* monoclinic tantalum vanadium gallium germanide (Ta4V4GaGe3) [P2/m]: BEEF-vdW (remark: doubtful: it includes the strain energy of another functional's geometry) mixing energy relative to TaVGa and TaVGe in the Imma structure -9.314 meV per atom
* tetragonal barium bismuth niobium oxide (Ba2BiNbO6) [I4/m], neutral vacancy on the niobium sublattice, 40 atoms per supercell, pure elements as reference: DFT-PBEsol E_f 10.72 eV
* trigonal rubidium sodium mercury fluoride (RbNaHgF6) [P312], neutral native rubidium interstitial, 27-site supercell: r²SCAN+D4 (remark: doubtful: the average over energy may be far from the value at the Fermi level itself, and can even change the other way) DOS near E_F (about ±0.4 eV) 0.588 states/eV per atom
* monoclinic alumina (Al2O3) [P21/c], (010) facet, d_slab = 6.0 Å: DFT-HSE06 IP 8.68 eV
* RbLaSe2 [R-3m], (11-20) surface, 13.2 Å film: optB88-vdW IP 4.22 eV
* hexagonal titanium rhodium phosphide (TiRhP) [P-62m], (10-10) facet, d_slab = 16.2 Å: MS-PBEl workfunction 3.58 eV
* cubic intermetallic ScTaFe4 [F-43m], zirconium atom occupying a tantalum lattice site, site fraction 1/4: AM05 DOS near E_F (about ±0.4 eV) 0.876 states/eV per atom, spin polarization near the Fermi level -6.35 %, total spin magnetic moment of the cell 25.55 μ_B, largest atomic spin magnetic moment 1.876 μ_B
* monoclinic gallium(II) sulfide (GaS) [C2/m], two-dimensional (2D) nanosheet, 2L: rVV10 IP 6.03 eV [lab value: GaS (P63/mmc): ionisation energy 6.5 eV]
* rhombohedral arsenic telluride, calcium atom occupying a tellurium lattice site (6-fold site), site fraction 1/21: HSE06+D3(BJ) calculated max. energy gap near E_F 0.804 eV, calculated energy of the lowest unoccupied state relative to the highest occupied state 0.804 eV [lab value: undoped As2Te3 (monoclinic, C2/m): band gap 1.0 eV (0 K)]
* tetragonal hafnium zirconium niobium nitride (Hf2Zr3NbN6) [P4mm], carbon atom occupying a nitrogen lattice site (next to 1 Hf and 5 Zr), 8.33% C-doped: DFT-r2SCAN DOS near E_F (about ±0.4 eV) 0.300 states/eV per atom
* rhombohedral sodium scandium indium chloride (NaScIn2Cl6) [R3]: HLE17 calculated max. energy gap near E_F 2.947 eV, calculated energy of the lowest unoccupied state relative to the highest occupied state 2.947 eV
* (10-10) hexagonal intermetallic Mg3Y3IrPt2 surface [P-62m], d_slab = 6.3 Å: HISS workfunction 3.25 eV
* monoclinic Y3RhPd2InSn2 [Cm], neutral native palladium interstitial, 27-site supercell: DFT-r2SCAN largest atomic shift in the host crystal 0.563 Å
* trigonal barium yttrium sulfide (BaY2S3) [P-3m1], (10-10) facet, d_slab = 13.8 Å: DFT-HSE06 workfunction 3.57 eV
* TiTa [P4/nmm]: DFT-HSE06 calculated energy gap 0.00 eV
* triclinic Y5SiSe5 [P-1], neutral vacancy on the yttrium sublattice (site 3 of 3), 33 atoms per supercell, pure elements as reference: DFT-r2SCAN E_f 4.09 eV
* tetragonal calcium beryllium nitride (CaBe2N2) [I4/mcm], (100) facet, d_slab = 11.1 Å: DFT-HSE06 calculated E_g (direct) 3.205 eV
* tetragonal intermetallic ZrIn2Al [I4/mmm]: DFT-r2SCAN length of lattice vector a 4.139 Å, c-axis length 9.634 Å, ρ_calc 6.998 g/cc, mean distance to the closest neighbouring atom 2.927 Å, smallest interatomic separation 2.927 Å
* triclinic Zr10Mo10B2C13 [P1], intermediate pair configuration: vdW-DF2 DOS near E_F (about ±0.4 eV) 0.467 states/eV per atom
* HfZrSnSe6, Ta substituting for Zr in a sheet, 1 in 4: DFT-r2SCAN workfunction 5.62 eV
* Ge2SeTe [Pmc21]: rev-vdW-DF2 average volume per atom 26.1 Å^3/atom
* (10-10) beta-calcium nitride surface, d_slab = 7.1 Å: DFT-PBEsol (remark: doubtful: the gap is so narrow that the bands may be crossed or inverted) calculated E_g (direct) 0.043 eV [lab value: bulk Ca3N2 (α, anti-bixbyite, Ia-3): band gap 1.55 eV]
* hexagonal intermetallic ScPt2Zn3 [P6/mmm], tantalum atom occupying a scandium lattice site, site fraction 1/6: DFT-HSE06 DOS near E_F (about ±0.4 eV) 0.377 states/eV per atom
* MgCo3O6 [C2/m], Rh substituting for Co (site 1 of 2), 1 in 9: BEEF-vdW (remark: doubtful: it includes the strain energy of another functional's geometry) ΔE_sub 1.14 eV
* tetragonal intermetallic Ru3CuAl4 [P4/mmm], neutral interstitial oxygen, 32-site supercell: DFT-r2SCAN DOS near E_F (about ±0.4 eV) 0.389 states/eV per atom
* tetragonal GeSiO4 [P-421m], neutral vacancy on the silicon sublattice, 24 atoms per supercell, pure elements as reference: MACE-MPA-0 (machine-learned potential) E_f 13.56 eV
* orthorhombic In2Ga3P4As [Imm2]: PET-OMAD-S (machine-learned potential) transverse sound velocity v_t of the polycrystalline aggregate 2.735 km s⁻¹, Debye temperature derived from elastic moduli 321.0 K
* copper phosphide (CuP4), (010)-cut slab, thickness ~7 Å, As replacing the outermost P atoms: DFT (LDA) DOS near E_F (about ±0.2 eV) 0.377 states/eV per atom
* eldfellite (NaFeS2O8), neutral interstitial hydrogen, 36-site supercell: DFT-r2SCAN (remark: not the ground state) total spin magnetic moment of the cell 14 μ_B, largest atomic spin magnetic moment 3.943 μ_B
* HfTiNi2 [P21/m], (010) surface, 4.0 Å film: DFT (LDA) (remark: doubtful: it includes the strain energy of another functional's geometry) γ_surf 2.30 J/m^2
* rhombohedral Hf8C4N [R-3m], bismuth atom occupying a hafnium lattice site (3-fold site), site fraction 1/16: SCAN+rVV10 DOS near E_F (about ±0.4 eV) 0.394 states/eV per atom
* orthorhombic chromium iron aluminum boride (CrFe2AlB4) [Pmmm], zinc atom occupying an aluminum lattice site, site fraction 1/4: DFT-HSE06 DOS near E_F (about ±0.4 eV) 0.160 states/eV per atom, spin polarization near the Fermi level 17.44 %, total spin magnetic moment of the cell 16.21 μ_B, largest atomic spin magnetic moment 2.012 μ_B